Computed values

[rev-vdW-DF2] Co(CH3CH(CH3)NCHCNCH(CH3)CH3)(iPr-dad) adsorbed on Si-terminated CoSi2(111), iPr-dad: 1,4-diisopropyl-1,4-diazabutadiene (remark: close to its periodic image, so may depend on the cell's size): shortest bond from adsorbate Co to surface Si = 2.23 Å, shortest bond from adsorbate Co to surface Co = 2.52 Å, shortest bond from adsorbate N to surface Si = 1.74 Å, shortest bond from adsorbate C to surface Co = 1.93 Å, shortest bond from adsorbate C to surface Si = 2.39 Å, longest C-C bond length within the adsorbate = 1.53 Å